Calculated properties

MACE-MPA-0 (machine-learned potential) run on Cu3InO2 (R-3m, No. 166) finished: second-order elastic constant C11 = 59.34 GPa, second-order elastic constant C12 = 50.03 GPa, second-order elastic constant C13 = 29.63 GPa, second-order elastic constant C33 = 43.09 GPa, second-order elastic constant C44 = -4.95 GPa